Calculations on Ca on Ga's site next to Zn on Ga's site in β-Ga2O3 in C2/m (charge -1, spin 1/2, on the Ga site with 4 O at a mean 1.84 Å and the Ga site with 6 O at a mean 2.00 Å, about C1 symmetry, nucleus: Ca with 6 O at 2.18 to 2.32 Å, part of the defect, 2.24 Å from the atom with the most spin) with HSE06 yield a calcium-43 NQCC of 3.07 MHz, an EFG asymmetry parameter η of 0.66, an atomic spin population (Voronoi partitioning) of -0.003 electrons, a s-orbital spin population in the atom's PAW sphere of -0.001 electrons and a d-orbital spin population in the atom's PAW sphere of -0.002 electrons.
Calculations on Ca$_{Al}$-Hf$_{Al}$ in α-Al$_{2}$O$_{3}$ in R$\bar{3}$c (charge +2, spin 1, about C1 symmetry, nucleus: Ca with 6 O at 2.06 to 2.38 Å, part of the defect, 4.13 Å from the atom with the most spin) with PBEsol on HSE06 geometries yield a calcium-43 NQCC of 4.21 MHz and an atomic spin population (Voronoi partitioning) of 0.032 electrons.
With HSE06, we obtain for Ca$_{Ga}$-In$_{Ga}$ in wurtzite GaN (charge 0, spin 1/2, about C1 symmetry, nucleus: Ca with 4 N at 2.20 to 2.26 Å, part of the defect, 2.26 Å from the atom with the most spin) a calcium-43 NQCC of -3.73 MHz, an EFG asymmetry parameter η of 0.46, an atomic spin population (Voronoi partitioning) of 0.042 electrons, a s-orbital spin population in the atom's PAW sphere of 0.003 electrons, a p-orbital spin population in the atom's PAW sphere of 0.012 electrons and a d-orbital spin population in the atom's PAW sphere of 0.027 electrons.